{"formula": "Y2ZnSe4", "sg": "Fd-3m", "xc": "PBE0", "calculated band-gap energy [eV]": 1.83}
{"formula": "BaZrO3", "sg": "Cmmm", "case": "Nb substituting for Zr, under +1.2% of biaxial strain in the (110) plane, 16.7% Nb", "xc": "GGA-PBE", "remark": "doubtful", "net spin magnetisation per cell [Bohr magnetons]": 0.167, "largest on-site spin moment [Bohr magnetons]": 0.050}
{"formula": "orthorhombic B1 Re1 W1 (110)", "sg": "Fmmm, no. 69", "case": "8.1 Å thick film", "xc": "SevenNet-0 (machine-learned potential)", "surface energy σ [J m-2]": 2.50}
{"formula": "tetragonal Al4 Pd1 Zn1", "sg": "I422, no. 97", "case": "Zn-site Ga (Ga_Zn), 1 in every 4 substituted", "xc": "LDA", "remark": "doubtful: it includes the strain energy of another functional's geometry", "energy of substitution [eV]": 0.11}